Computed values

Crystal & Symmetry & Case & Functional & Smallest-magnitude principal value of the ¹⁴N hyperfine tensor [MHz] & Intermediate-magnitude principal value of the ¹⁴N hyperfine tensor [MHz] & Largest-magnitude principal value of the ¹⁴N hyperfine tensor [MHz] & Core spin-polarisation contribution to the ¹⁴N Fermi contact term [MHz] \\
\hline
wurtzite AlN & #186 & pair made of a lithium dopant on an aluminum site and a scandium dopant on an aluminum site (Li_{Al}–Sc_{Al}), charge -1, spin 1/2, about Cs symmetry, nucleus: N with 4 Al at 1.89 to 1.91 Å, 2.89 Å from the atom with the most spin, mean of 2 alike & HSE & 1.31 & 1.36 & 8.38 & -2.18 \\